Simulation summary

Mg3Cu2Ga4 in C2/m was studied in r²SCAN, where its reflectance (450 nm) equals 71 %, its reflectance (550 nm) equals 68 %, its reflectance (633 nm) equals 64 % and its reflectance (650 nm) equals 64 %.